Crystal	Space group	Method	Mean electron effective mass [m_e]
monoclinic Ba₄LaRu₃O₁₂	Cm	r²SCAN	11.00